Simulation summary

La2Cr2CSi2 in I4/mmm, neutral V_Cr center, 35-atom host supercell, chemical potentials taken from the elemental phases; r2SCAN; ΔE_f: 2.01 eV
Y3PdZn3Ge2 in P31m, neutral V_Y center, 54-atom host supercell, chemical potentials taken from the elemental phases; r²SCAN+rVV10; ΔE_f: 3.88 eV